Computed values

* 4H-SiC, Be_Si-As_Si complex, 4H polytype, charge -1, on the Si site with 4 C at 1.89 to 1.90 Å, atom: Be with 4 C at 1.88 to 1.91 Å, part of the defect: r2SCAN ΔSCF (remark: such values missed their lab check, which had only other elements; functionals differ on Be's initial-state shifts) initial-state part of the Be 1s shift (relative to Be on Si's site at charge -2) 0.39 eV, final-state (screening) part of the Be 1s shift (relative to Be on Si's site at charge -2) 0.02 eV
* zinc-blende InP (F-43m), Be on In's site next to P on In's site, charge +1, atom: Be with 4 P at 2.19 to 2.49 Å, part of the defect: r2SCAN ΔSCF (remark: such values missed their lab check, which had only other elements; one k-point can split like atoms by about 0.3 eV; functionals differ on Be's initial-state shifts) initial-state part of the Be 1s shift (relative to Be on In's site at charge -1) 0.63 eV, final-state (screening) part of the Be 1s shift (relative to Be on In's site at charge -1) 0.10 eV
* h-BN (P63/mmc), B on N's site next to Be on B's site, at the measured lattice, charge +3, atom: Be with 3 N at 1.73 to 1.78 Å and 1 B at 2.00 Å, part of the defect: r2SCAN ΔSCF (remark: such values missed their lab check, which had only other elements; functionals differ on Be's initial-state shifts) initial-state part of the Be 1s shift (relative to Be on B's site at charge -1) 8.64 eV, final-state (screening) part of the Be 1s shift (relative to Be on B's site at charge -1) -0.64 eV
* zinc-blende GaAs (F4̄3m), Ga_As-Be_Ga complex, charge -1, atom: Be with 3 As at 2.21 Å, part of the defect: r2SCAN ΔSCF (remark: such values missed their lab check, which had only other elements; one k-point can split like atoms by about 0.3 eV; functionals differ on Be's initial-state shifts) initial-state part of the Be 1s shift (relative to Be on Ga's site at charge -1) 0.39 eV, final-state (screening) part of the Be 1s shift (relative to Be on Ga's site at charge -1) 0.10 eV
* wurtzite BeO (P63mc), vacancy of O, charge 0, atom: Be with 3 O at 1.65 to 1.66 Å, 1.6 Å from the defect: r2SCAN ΔSCF (remark: such values missed their lab check, which had only other elements; functionals differ on Be's initial-state shifts) initial-state part of the Be 1s shift (relative to the perfect crystal) 0.22 eV, final-state (screening) part of the Be 1s shift (relative to the perfect crystal) -0.78 eV
* beta-Ga2O3 (C2/m), Be on Ga's site next to interstitial Li, charge 0, on the Ga site with 4 O at 1.84 to 1.87 Å, atom: Be with 3 O at 1.55 to 1.59 Å and 1 Li at 2.27 Å, part of the defect: r2SCAN ΔSCF (remark: such values missed their lab check, which had only other elements; functionals differ on Be's initial-state shifts) initial-state part of the Be 1s shift (relative to Be on Ga's site at charge -1) 0.33 eV, final-state (screening) part of the Be 1s shift (relative to Be on Ga's site at charge -1) 0.16 eV